Computed values

r2SCAN+rVV10 predicts that the reaction Si-O + HF → Si-F + H-O of one molecule with one Si-O bond in densified vitreous SiO$_{2}$ (avg. over 3 typical bond sites) (remark: barely checked against measurements; the glass is a bond-switching model; probably about 0.2 eV too low, to judge by coupled cluster on molecules; at some sites the attacked bond doesn't fully break) has an E(TS) − E(free molecule) − E(empty glass) of 1.02 eV and an activation energy relative to the molecule's lowest-energy state next to the bond of 0.97 eV.